Computed values

Compound; Space group; Case; Theory; Calculated widest DOS gap near the Fermi level E_F [eV]; Calculated energy gap between occupied and unoccupied states [eV]
ScGaAlN3; Cmc2_1; neutral vacant Sc site (VSc), 24-atom cell; DFT-PBEsol; 2.357; 0.000